First-principles data

H<sub>2</sub>O<sub>2</sub>/O-terminated TiN(111), the O filling every site of the would-be next N layer (adsorbed as the whole molecule, 1.08 per square nanometre) was studied in rev-vdW-DF2 (remark: an idealized termination; at best metastable, as a reacted form is lower in r2SCAN+rVV10), where its shortest bond from adsorbate O to surface Ti equals 2.36 Å.